Simulation summary

ordered AlSb0.75As0.25 in P-43m, vanadium-on-aluminum substitution, alloy with ordered site occupancies
functional: HSE
remark: spin-orbit coupling matters here, and is left out; less sure for a partly filled d or f shell; this method missed its lab check
(0/1-) thermodynamic transition level above the valence band edge: 0.88 eV
(0/1-) thermodynamic transition level below the conduction band edge: 0.55 eV

hexagonal La2O3(0001), initially bare, with 7.5 O per nm² each replaced by 2 F, simulation cell with a 1.20 nm² cross-section parallel to the surface
functional: r²SCAN+rVV10
remark: a rebuilt layer, which a real surface needn't reach; from a provisional projection
average La-O back-bond ICOHP before surface modification (bonds that stay intact, surface La that receives 3 added F): -3.70 eV
average La-O back-bond ICOHP after surface modification (unbroken bonds, surface La with 3 added F): -3.67 eV

surface reaction CH3CH2OH* → CH2CH2OH* + H* over Ir(111) at a Me-amd coverage of 2.5 per nm², 1.61 nm² cell, Me-amd: N,N'-dimethylacetamidinate
functional: harmonic transition-state theory on rev-vdW-DF2
remark: this method missed its lab check on clean surfaces' barriers
log10(kf/s⁻¹) at 200 °C: 2.4
log10(kf/s⁻¹) at 300 °C: 4.1
log10(kf/s⁻¹) at 400 °C: 5.2
log10 kb (s⁻¹ per site, unit coverages) at 300 °C: 6.1

β-Si3N4(0001) with 6.0 NH2 and 6.0 NH per nm², band of the antisymmetric N-H stretch of hydrogen-bonded NH2 bonded to Hf and Si (one mode per cell) at the reacting site before the step N-H* + N-HfCl3* → (N)2HfCl2* + HCl (earlier: HfCl4 binds at N-H and loses Cl as HCl), 1.5 nm² cell
functional: GGA-PBEsol
remark: not checked against measurements
IR intensity per cell with the field normal to the surface: 41 km/mol

CH3CHOH adsorbed on Ru(0001) precovered with 11.8 F per nm², 1.02 nm² cell
functional: RPBE//rev-vdW-DF2
remark: the same calculation in rev-vdW-DF2 missed its lab check on clean surfaces; includes a transfer of charge that depends on the cell, and is probably overstated; it binds differently on the clean surface
E_ads − E_ads(clean surface), positive if weaker: -1.15 eV

La substituting for Hf paired with an O vacancy at the 180° domain wall on (100) in polar orthorhombic (Pca2₁) HfO2, reversed tetragonal distortion with in-register polar layers, q = +1, complex at (0, 0, 0) and (-0.25, -0.25, 0.25) of the nonpolar parent cell, 3-coordinated O site, 51 Å² of wall per defect
functional: r²SCAN+rVV10
remark: not checked against measurements; uncorrected for its images' field, which can attract the wall
energy difference between the two domains (absolute value): 0.000 eV

reaction [Sb(OH)6]⁻ + H3PO4 ⇌ [Sb(H2PO4)(OH)5]⁻ + H2O in aqueous solution, ligand, in any protonation state: phosphate
functional: DLPNO-CCSD(T)/CBS//B3LYP-D4 plus ωB97M-V/SMD solvation with no outer waters
remark: not checked against measurements, and ωB97M-V/SMD's mean absolute error on binding constants is 9.3 log units
log_10 K (25 °C): 8.0

CHCHCHCHCCH on Cu(111)
functional: rev-vdW-DF2
remark: this method missed its lab check
formation energy relative to CH4(g) and H2(g): 8.56 eV

superlattice of alternating (001) layers of perovskite CaTiO3 and CaZrO3, layer thicknesses of 1 and 1 cation planes, stress-free P21 structure
functional: r²SCAN+rVV10
remark: not checked against measurements
Ti effective coordination number: 5.5
maximum Ti displacement from the ideal position: 0.13 Å
average distance from Zr to its bonded neighbors: 2.080 Å
min. Zr bond length: 2.063 Å
Zr effective coordination number: 6
maximum Zr displacement from the ideal position: 0.02 Å

polar orthorhombic (Pca21) Hf0.25Zr0.75O2 with Sr on 6.25% of the cation sites and compensating vacancies on 3.12% of the O sites, stress-free, one quasi-random Zr23Hf7Sr2O62 cell
functional: r²SCAN
remark: not checked against measurements
Hill average of the bulk modulus, KH: 188 GPa
shear modulus (Voigt–Reuss–Hill average): 92 GPa

amorphous indium gallium zinc oxide with an atomic ratio of In:Ga:Zn = 5:1:3, pristine
functional: r²SCAN
remark: such values missed their lab check; a learned potential made the glass
maximum mean magnitude of the ⁶⁷Zn nuclear quadrupole coupling constant C_Q over 6 quenched samples: 21.9 MHz
1σ quench-to-quench scatter of the mean absolute C_Q of ⁶⁷Zn (6 quenched samples): 1.0 MHz
gallium-71 mean absolute C_Q (average of 6 quenched samples): 14.9 MHz
gallium-71 mean absolute C_Q (min of 6 quenched samples): 11.2 MHz
gallium-71 mean absolute C_Q (max of 6 quenched samples): 17.6 MHz
1σ inter-sample scatter of the mean ⁷¹Ga NQCC magnitude, C_Q, over 6 quenched models: 2.2 MHz

Zr in P6_3/mmc, sheared along [2-1-10] on (0001), cell otherwise free to relax
functional: GGA-PBEsol
shear component of the Cauchy stress at an imposed shear strain of 1.4%: 0.31 GPa
shear component of the Cauchy stress at an imposed shear strain of 3.5%: 0.77 GPa
shear component of the Cauchy stress at an imposed shear strain of 7%: 1.53 GPa
shear component of the Cauchy stress at an imposed shear strain of 10.5%: 2.10 GPa
shear component of the Cauchy stress at an imposed shear strain of 12.2%: 2.27 GPa
shear component of the Cauchy stress at an imposed shear strain of 14%: 2.36 GPa

alpha-Al2O3, carbon–carbon complex (C_O–C_O), charge +1, spin 1/2, about C1 symmetry, nucleus: C with 1 C at 1.32 Å and 3 Al at 2.04 to 2.10 Å, part of the defect, 1.32 Å from the atom with the most spin
functional: HSE
smallest-magnitude principal value of the ¹³C hyperfine tensor: -34.5 MHz
intermediate-magnitude principal value of the ¹³C hyperfine tensor: -39.8 MHz
largest-magnitude principal value of the ¹³C hyperfine tensor: 53.6 MHz
part of the ¹³C hyperfine constant a_iso due to core-electron spin polarization: -31.1 MHz

intermediate in the aqueous oxidation of the Ge-Ge bond of Ge(OGeH3)(GeH3)2-GeH3 (a cluster model of germanium under its native oxide) by peracetic acid, 3 further explicit waters, etchant at 1 mol/L, multistep oxidation; at this point: adduct
functional: B3LYP-D4/C-PCM
length of the Ge–Ge bond to the leaving group: 2.451 Å

amorphous Ga-Zn mixed oxide with a molar Ga-to-Zn ratio of 1:2, 12 O atoms (those within 4 Å of the defect) at an O vacancy (charge +2; the missing O was bonded to 1 Ga and 3 Zn; nearest metals Zn at 2.1 Å, Ga at 2.3 Å, Zn at 2.5 Å, Zn at 2.7 Å and Zn at 2.9 Å)
functional: r²SCAN
remark: not checked against measurements; a learned potential made the glass; includes a lasting rearrangement of the glass; without the cell's charged background, about 0.2 eV higher per unit of positive charge
mean O 1s binding energy shift in the initial-state approximation, relative to the same atoms without the defect: 0.25 eV

reconstructed bare monoclinic HfO2(001) with O then replaced by S at 0.9 per nm², recoil ejection of Hf from the surface, kick along the outward normal to the Hf atom, which has 5 Hf-O and 1 Hf-S bonds to the surface and lies 0.88 Å below the highest atom, 1.06 nm² cell at 0 K, one trajectory after a recoil of 15.38 eV, the departing fragment being the kicked atoms with any ligands that hung on them, less any that have broken away
functional: r²SCAN molecular dynamics
remark: may be off, as the trajectory didn't conserve energy well
m_sph of the departing fragment at t = 14.25 fs: 0.00 μB
m_sph of the departing fragment at t = 26.31 fs: 0.00 μB
m_sph of the departing fragment at t = 42.06 fs: 0.00 μB
m_sph of the departing fragment at t = 59.28 fs: 0.00 μB
m_sph of the departing fragment at t = 74.28 fs: 0.00 μB
m_sph of the departing fragment at t = 100.18 fs: 0.00 μB

MgO in Fm-3m, gold-on-magnesium substitution (Au_Mg), charge 0, spin 1/2, about D4h symmetry, nucleus: Mg with 6 O at 2.09 to 2.12 Å, 2.99 Å from the atom with the most spin, mean of 4 alike
functional: HSE
remark: the isotropic part lacks core polarization
²⁵Mg A-tensor eigenvalue closest to zero: 0.58 MHz
principal value of A(²⁵Mg) with the second-largest magnitude: 0.82 MHz
largest-magnitude principal value of the ²⁵Mg hyperfine tensor: 0.95 MHz

bcc W Σ3 (111)[1-10] symmetric tilt GB with Ru at the boundary, W-site substitution, solute areal density 2.87 nm⁻²
functional: PBEsol + SOC + Landauer transport
remark: the same calculation in r2SCAN missed its lab check on pure metals' clean boundaries; the functionals differ widely on the added resistance; may not be converged
solute-induced increase in specific grain boundary resistance: 0.090 fΩ m²
Sharvin-corrected specific resistance: 1.53 fΩ m²
electron reflection coefficient R (mean): 54.8 %
Landauer conductance per unit cross-sectional area: 0.3578 ×10¹⁵ S/m²

polar orthorhombic (Pca21) Hf0.5Zr0.5O2 with Ba on 3.12% of the cation sites and compensating vacancies on 1.56% of the O sites, (001) film at +2% biaxial strain, one quasi-random Zr16Hf15BaO63 cell, uniform polarization reversal with oxygen crossing the cation planes, through Pbcm
functional: LDA
remark: not checked against measurements
energy barrier to polarisation reversal, ΔEb: 140.2 meV per formula unit
energy offset of the reversed-polarization state from the starting state, without dopant migration: 0.6 meV per formula unit
spontaneous polarization Ps (half the switched charge along c): 65.5 μC cm⁻²

H elimination from adsorbed cyclo[C(CHCH2)CHCHCHCH] to adsorbed cyclo[C(CHCH)CHCHCHCH] plus adsorbed H on the Al-terminated Ni2Al3(10-11) surface
functional: rev-vdW-DF2
r(C···H) of the scissile bond in the transition structure: 1.66 Å
magnitude of the TS imaginary frequency with the slab atoms held fixed: 824 cm-1
q_ads(TS), net Bader charge: -2.64 e
ZPE correction to the forward barrier: -0.20 eV

MoH2(EtCp)2 adsorbed on Mo(110) precovered with 9.1 H per nm², 1.75 nm² cell
functional: RPBE//rev-vdW-DF2
remark: the same calculation in rev-vdW-DF2 missed its lab check on clean surfaces; an adsorbate's ring lies on the surface, and has nearly left its metal; it may split as it lands
E_ads − E_ads(clean surface), positive if weaker: 0.48 eV

the reaction SiH4* → SiH3* + H* on Si-terminated tetragonal WSi2(112) precovered with 16.9 F per nm², 1.24 nm² cell
functional: r²SCAN+rVV10//rev-vdW-DF2
remark: not checked against measurements; the surface itself rearranges; the layer rearranges into a lower form than its reference; the layer rearranges into a higher form than its reference, and a lower one may exist; the layer has a lower arrangement that the search missed; may include a further rebuilding of the surface
surface reaction energy ΔE, each adsorbate in its own cell: 0.03 eV

Ge-Ge scission by HF2⁻(aq) (Ge model cluster: GeH2(GeH3)-GeH3), microsolvated by 6 additional H2O, c(etchant) = 1 mol/L, direct path without an adduct
functional: ωB97M-V/C-PCM//B3LYP-D4
remark: this method missed its lab check
ΔG(separated reactants → reactant complex) at 25 °C: 48.5 kJ/mol
ΔG(separated reactants → intermediate) at 25 °C, with the bond cleaved and a new substituent on the central atom: 158.8 kJ/mol
ΔG of TS2 vs. separated reactants (H transfer, 25 °C): 168.2 kJ/mol
Gibbs free energy of the product complex relative to the separated reactants at 25 °C: 40.2 kJ/mol

wurtzite GaN in P63mc, Li on Ga's site next to Sc on Ga's site, charge -2, Cs symmetry, atom: the defect's Li, with 4 N as neighbours
functional: r²SCAN
on-site force constant along the stiffest axis (all other atoms fixed): 6.17 eV/Å²
intermediate principal value of the onsite force-constant tensor Φii (all other atoms clamped): 6.06 eV/Å²
on-site IFC (softest axis, other atoms fixed): 5.27 eV/Å²

4H-SiC in P6_3mc, rhenium-on-carbon substitution (Re_C), 4H phase, Re displaced from the quasi-cubic C site on relaxation, +3 charge state, 1×10²⁰ defects per cm³, without phonon-electron scattering, isotropic average
functional: PBEsol (partly with r²SCAN force constants) + T-matrix and Boltzmann transport
remark: the same calculation in r2SCAN missed its lab check on dopants that give free carriers; the defect's scattering is probably a little low; from a small supercell, whose images affect the defect strongly
lattice thermal conductivity κL at 200 K: 125 W/m-K
lattice thermal conductivity κL at 400 K: 73.8 W/m-K
lattice thermal conductivity κL at 600 K: 56.6 W/m-K

fully passivated Si(100)-2×1 with one NH2 on each dimer atom along one side of the row and one H on each along the other, band of the scissor of NH2 bonded to Hf and Si (one mode per cell) at the reacting site after the step N-H* + Hf(NEtMe)4 → N-Hf(NEtMe)3* + HNEtMe, cell covering 1.2 square nanometres
functional: GGA-PBEsol
remark: the product may have lower forms
harmonic wavenumber: 1496 cm-1

reaction Rh(MeCp)(chd)* → Rh(MeCp)* + chd* on Rh(111) precovered with 7.6 CO per nm², 1.57 nm² cell, chd: 1,3-cyclohexadiene
functional: harmonic transition-state theory on RPBE//rev-vdW-DF2
remark: the barrier may be too high, as the path starts above the reactants' lowest state; may be too fast, as any rise to the separated fragments isn't counted; the reactant is unbound in this method, so this means little
log10(kf/s⁻¹) at 200 °C: -3.6
log10(kf/s⁻¹) at 300 °C: -0.8
log10(kf/s⁻¹) at 400 °C: 1.1

decomposition of HI* to H* and I* on the (110) surface of Al3Ta, Al-terminated and precovered with 6.5 I per nm², 1.4 nm² of surface per periodic cell
functional: harmonic transition-state theory on optB88-vdW//rev-vdW-DF2
remark: the same calculation in rev-vdW-DF2 missed its lab check on clean surfaces' barriers; the surface itself rearranges; the layer rearranges into a lower form than its reference; the layer rearranges into a higher form than its reference, and a lower one may exist; an adsorbed state may be short-lived; the layer has a lower arrangement that the search missed; the products may have a lower form, or attract
log10 kb (s⁻¹ per site, unit coverages) at 300 °C: 5.6

TaF5* + H* → TaF4* + HF* on TaSi2(10-12) (Si termination, precovered with 13.8 H per nm²), 1.53 nm² of surface per periodic cell
functional: r²SCAN+rVV10//rev-vdW-DF2
remark: the same calculation in rev-vdW-DF2 missed its lab check on clean surfaces' barriers; the surface itself rearranges; the barrier may be too high, as the path starts above the reactants' lowest state; the layer rearranges into a higher form than its reference, and a lower one may exist; the barrier may be too low, as DFT didn't follow the whole path; DFT didn't follow the whole path
reaction barrier referenced to the separately adsorbed reactants: 2.35 eV

unmodified AlN (10-10) surface, ordered monolayer of the thiol C6HF5S (R-SH → RS* + H*, R = pentafluorophenyl, H* on a surface anion), coverage 4.32 molecules nm⁻², 2 per surface cell
functional: rev-vdW-DF2
mean number of surface anchoring bonds: 2 per molecule
average distance from the adsorbate's S to the surface Al atoms it is bonded to: 2.50 Å

orthorhombic SrBi2Ta2O9 in Cmc2_1, gold at an interstitial site (Au_i)
functional: r²SCAN
QTAIM charge of the Au atom with the defect in the +5 charge state: 1.07 e
QTAIM charge of the Au atom with the defect in the +3 charge state: 1.14 e
QTAIM charge of the Au atom with the defect in the +1 charge state: 0.33 e
QTAIM charge of the Au atom with the defect in the -1 charge state: -0.47 e

reaction Ru(CO)4* → Ru(CO)3* + CO* on Ru/Si-terminated CsCl-type RuSi(110) precovered with 16.5 Ru per nm², 0.97 nm² of surface per periodic cell
functional: harmonic transition-state theory on RPBE//rev-vdW-DF2
remark: the program warned about an electronic state; an adsorbed state may be short-lived; it may split as it lands; may be too fast, as any rise to the separated fragments isn't counted
log10(kf/s⁻¹) at 200 °C: 13.0
log10(kf/s⁻¹) at 300 °C: 13.0
log10(kf/s⁻¹) at 400 °C: 13.0